DFT results

crystal; space group; functional; result
orthorhombic MgTe2O5; Pbcn; r2SCAN; "hole mass (along c) 0.35 m_e; hole mass (along b) 1.1 m_e; hole mass (along a) 1.5 m_e"
orthorhombic YAuGeS3; Cmcm; r2SCAN; "hole mass (along b) 0.35 m_e; hole mass (along a) 0.51 m_e; hole mass (along c) 1.9 m_e"
trigonal CsPm(SeO4)2; P-3; r2SCAN; "hole mass (in the ab plane) 6.6 m_e; hole mass (along c) 8.9 m_e"
triclinic BaTi6O12; P-1; r2SCAN+U; "hole mass (at 9° from [110]) 3.4 m_e; hole mass (at 6° from the normal to the ab plane) 18 m_e; hole mass (at 7° from [1−10]) 30 m_e"
monoclinic TlUVO6; C2; r2SCAN; "hole mass (at 20° from the normal to the ab plane) 2.0 m_e; hole mass (along b) 3.4 m_e; hole mass (at 20° from a) 5.5 m_e"
PmCuMgSe3; P21/m; r2SCAN; "hole mass (along b) 0.38 m_e; hole mass (at 2° from a) 3.6 m_e"
C10H14O3S2; P21; r2SCAN+rVV10; "hole mass (at 2° from a) 1.6 m_e; hole mass (along b) 6.8 m_e; hole mass (at 2° from the normal to the ab plane) 26 m_e"
Na2CaIrCl8; P2/m; r2SCAN+rVV10; "hole mass (at 6° from [101]) 4.0 m_e; hole mass (at 10° from [10−1]) 6.0 m_e; hole mass (along b) 6.4 m_e"
tetragonal Bi2ZnO4; P42/mbc; r2SCAN; hole mass (along c) 1.7 m_e
monoclinic C20H8Cl2N4O4; P21/c; r2SCAN+rVV10; "hole mass (along b) 9.4 m_e; hole mass (at 14° from the normal to the bc plane) 14 m_e; hole mass (at 14° from c) 14 m_e"
Cs2PbPuSe4; P2/m; r2SCAN+rVV10; "hole mass (at 5° from a) 0.53 m_e; hole mass (along b) 1.1 m_e; hole mass (at 5° from the normal to the ab plane) 3.1 m_e"
rhombohedral RbGdTeS; R3m; r2SCAN+rVV10; "hole mass (in the ab plane) 0.54 m_e; hole mass (along c) 5.1 m_e"